First-principles data

Zr₃TiHf₂Ge₄ (zirconium titanium hafnium germanide) (Amm2, orthorhombic) | DFT-PBEsol | ΔHf -0.83 eV/atom
C₄H₈N₂O₄ (C2/m, monoclinic) | PBEsol+D3 | computed smallest direct gap 2.920 eV